DFT results

formula; case; method; remark; result
4H-SiC; nearest-neighbor Ti_Si–C_i pair, 4H polytype, charge +1, spin 1/2, on the quasi-cubic site of Si, about Cs symmetry, nucleus: Ti with 6 C at 1.98 to 2.59 Å, part of the defect, 2.31 Å from the atom with the most spin; DD-PBE0 on HSE06 geometries; "transition-metal guests' couplings missed their lab check; this charge is never the stable one; much of the isotropic part may be the PAW potential's error; the orbital term is left out, and may be large"; isotropic ⁴⁷Ti hyperfine coupling a 15.1 MHz
rutile (TiO2); nearest-neighbor F_O–Mg_Ti pair, charge 0, spin 1/2, about C1 symmetry, nucleus: Ti with 6 O at 1.85 to 2.11 Å, 2.11 Å from the atom with the most spin; HSE06; this charge is never the stable one; "isotropic ⁴⁷Ti hyperfine coupling a 3.08 MHz; axial ⁴⁷Ti hyperfine coupling b (A∥ = a + 2b) -0.18 MHz; quadrupole coupling eQVzz/h of ⁴⁷Ti -15.3 MHz; field-gradient asymmetry η 0.08; net spin on the atom (in its Voronoi cell) -0.021 electrons; net s spin on the atom (in its PAW sphere) -0.001 electrons"